Computed values

Crystal & Case & Functional & C 2p share of the extra electron's orbital in the relaxed anion [%] & O 2p share of the extra electron's orbital in the relaxed anion [%] & P 3p share of the extra electron's orbital in the relaxed anion [%] & Share of the extra electron's orbital in the relaxed anion that lies outside the free atoms' occupied shells [%] & Root-mean-square radius of the extra electron's orbital in the relaxed anion [Å] \\
\hline
gaseous Pt(CO)2(PF3) & name: dicarbonyl(trifluorophosphine)platinum & ωB97M-V//ωB97X-D3(BJ) & 46 & 17 & 17 & 16 & 2.4 \\